Calculated properties

Task: estimate the HSE06 hybrid DFT result for trigonal BeCaSbH [P3m1] (remark: doubtful: it includes the strain energy of another functional's geometry).
Answer: E_f -0.63 eV atom⁻¹

Q: What does HSE06 hybrid DFT give for tetragonal SnBeSb2 [I-42d]?
A: The volume per atom is 27.9 A^3/atom.